Calculated properties

diffusion of the pair of substitutional Cu and a vacancy on Si sites along the (110) twin boundary in MnP-type NiSi
functional: r2SCAN meta-GGA
remark: not checked against measurements
segregation energy from the same defect in bulk NiSi (negative if bound): -1.34 eV

gallium zinc oxide (amorphous, 1 Ga per 1 Zn), Zn atom (neighbours O at 1.87, 1.93, 1.97 and 2.10 Å; nearest metal Zn at 2.85 Å; 2.47 Å from the defect) at an O vacancy (charge +2; the missing O was bonded to 2 Ga and 2 Zn; nearest metals Ga at 2.2 Å, Zn at 2.4 Å, Zn at 2.5 Å, Ga at 2.6 Å and Ga at 3.2 Å)
functional: r2SCAN meta-GGA
remark: such values missed their lab check; a learned potential made the glass
quadrupole coupling C_Q of ⁶⁷Zn: 23.8 MHz
field-gradient asymmetry η: 0.78

amorphous SiO2 with 2.1 OSiMe3 and 2.1 OH per nm², one impact of a neutral 50 eV Ar atom, incident along the normal, on a line that passes 1.65 Å from H 1.5 Å above the top and 0.92 Å from O 1.2 Å below the top, slab at 0 K
functional: r²SCAN molecular dynamics
remark: the total energy wasn't well conserved; one trajectory, not a mean; a learned potential made the glass
greatest recoil energy of any of the slab's O atoms: 13.46 eV
greatest recoil energy of any of the slab's Si atoms: 4.11 eV
greatest recoil energy of any of the slab's H atoms: 1.03 eV
greatest recoil energy of any of the slab's C atoms: 2.63 eV

Al_4/β-Si3N4(10-10), NH2 density 4.5 nm⁻², NH density 4.5 nm⁻², unreacted with the surface
functional: HSE06+D3(BJ)//r²SCAN+rVV10
remark: the same calculation in r2SCAN+rVV10 missed its lab check; may include a change of the surface itself
energy of the heaped or upright form less the flat-lying form: 0.53 eV

extra Sb atom in hydrogenated amorphous silicon carbide (SiC:H) with 42% H, charge -1, mean over cells' lowest sites
functional: r2SCAN meta-GGA
remark: this method missed its lab check; the glass is a bond-switching model
distance from Sb to its nearest atom: 1.89 Å

amorphous Ga-Zn oxide (Ga:Zn = 2:1), Ga atom (neighbours O at 1.88, 1.89, 1.91 and 2.34 Å; H at 1.58 Å; nearest metal Zn at 2.75 Å; 1.58 Å from the defect) at interstitial H (charge -1; as H on metal; nearest metals Ga at 1.6 Å, Zn at 1.9 Å, Ga at 3.0 Å, Ga at 3.3 Å and Ga at 3.6 Å)
functional: r²SCAN ΔSCF
remark: not checked against measurements; a learned potential made the glass; usually not the lowest form at this charge; includes a lasting rearrangement of the glass; without the cell's charged background, about 0.2 eV higher per unit of positive charge
core-level Ga 2p binding-energy shift (relative to its element's mean in the defect-free film): 0.00 eV

B1 MgO, Co_Mg defect, charge +2, spin 1/2, about D3d symmetry
functional: r²SCAN on HSE06 geometries
net spin on all the Co atoms: 0.96 electrons
net spin on all the Mg atoms: 0.01 electrons
net spin on all the O atoms: 0.03 electrons

the gas-phase dissociative ionization e⁻ + AlCl2(iPr-amd) → AlCl(iPr-amd) + Cl⁺ + 2 e⁻, iPr-amd: N,N'-diisopropylacetamidinato
functional: B2GP-PLYP-D3(BJ)//ωB97X-D3(BJ)
remark: not checked against measurements
thermochemical threshold energy at 0 K: 18.25 eV

otherwise clean GaAs(001)-β2(2×4) surface, reaction AsH2C(CH3)3(g) + CH3* → AsHC(CH3)3* + CH4(g) (exchange with a surface group; the molecule's H atom bonds to the surface group's C atom, and the rest of the molecule stays on the surface) at a surface Ga atom at the trench's edge, a neighbouring As bears H, 2.55 nm² cell
functional: RPBE//r²SCAN+rVV10
remark: not checked against measurements
activation barrier (from the adsorbed state): 1.40 eV
transition-state energy (relative to the separated reactants): 1.42 eV
reverse barrier (from the adsorbed products): 1.19 eV

second intermediate in the aqueous oxidation of the Si-Si bond of SiH2(OH)-SiH3 (a cluster model of silicon) by H2O2 with F⁻, 3 further explicit waters, etchant at 1 mol/L, its parts already together, multistep oxidation; at this point: adduct
functional: B3LYP-D4/C-PCM
Si-Si distance (bond to the leaving group): 2.351 Å

Si3 Ti5 (space group P63/mcm), Mn5Si3-type structure, in shear on (01-10) along [0001], other stresses relaxed
functional: r2SCAN meta-GGA
volume change (at 21% shear strain): 2.2 %
volume change (at 22.8% shear strain): 2.5 %
volume change (at 24.5% shear strain): 2.9 %
volume change (at 25.4% shear strain): 3.0 %
volume change (at 26.2% shear strain): 3.2 %
volume change (at 28% shear strain): 3.5 %

aqueous conversion of [Cu(C5H8NO2)(H2O)4]⁺ (octahedral, doublet, ligand bound by 1 amine N and 1 carboxyl O) to [Cu(C5H8NO2)(H2O)2]⁺ (square planar, doublet, ligand bound by 1 amine N and 1 carboxyl O), balanced by liquid water; ligand, in any protonation state: L-prolinate
functional: r²SCAN-D4/SMD//B3LYP-D4 with no outer waters
remark: not checked against measurements
standard Gibbs energy change at 25 °C: 4.6 kJ/mol